Formula; Symmetry; Case; Functional; V/N [Å³ per atom]
monoclinic SnSi4Ge2C; Cm, No. 8; -4.5% equibiaxial strain in (001); optPBE-vdW; 18.8
SrAgZnGa2; I-4m2; -; r²SCAN; 21.0
orthorhombic PdTl2Cl3Br; Amm2, No. 38; ε_[001] = +0.8%, uniaxial; MACE-MPA-0 (machine-learned potential); 35.0
InAl3N4; Pm; -; PBEsol; 11.6